Simulation summary

Within r2SCAN meta-GGA, orthorhombic NiTi2V2N3 (Pmmn) is found to have a site magnetic moment (max.) of 0.77 μ_B, a saturation magnetic polarisation Js of 0.02 T and an unsigned degree of spin polarisation at EF of 4 %.
tetragonal CrAgAl2 (P4mm) was studied in r2SCAN meta-GGA, where its formation enthalpy equals -0.12 eV atom⁻¹.
Within r2SCAN meta-GGA, cubic Lu3MgN (Pm-3m) is found to have a formation enthalpy of -0.81 eV atom⁻¹.
Within r²SCAN+rVV10, rhombohedral Sr2SBr2 (R-3m) is found to have a bulk modulus B0 of 21 GPa.
rhombohedral Y5SiP3 (R3m) was studied in HSE06 hybrid DFT, where its mass density equals 4.16 g/cm³ and its E_compound − E_competing phases equals 122 meV per atom.
Within r²SCAN+rVV10, monoclinic CuSn2O3 (P21) (non-spin-polarized) is found to have a formation enthalpy of -1.41 eV atom⁻¹.
Within r²SCAN+DMFT at 600 K with a fixed double counting, paramagnetic, hexagonal Nb4Mn2Ge (P6/mmm) (double counting: fixed, bands: r2scan, kelvin: 600) is found to have a DMFT bandgap Eg in the PM phase of 0.0 eV, a m*/m_band (DMFT) of 1.50, a Sommerfeld coefficient γ per formula unit from DMFT of 32.6 mJ/(mol K²), a maximum single-axis long-lived local moment of the paramagnetic phase from DMFT of 0.80 μ_B and a largest equal-time local moment ⟨m_z²⟩^(1/2) from dynamical mean-field theory (DMFT) of 2.21 μ_B.
Within HSE06 hybrid DFT, tetragonal GeTcO4 (I41md) is found to have a mean atomic volume of 10.2 Å³/atom.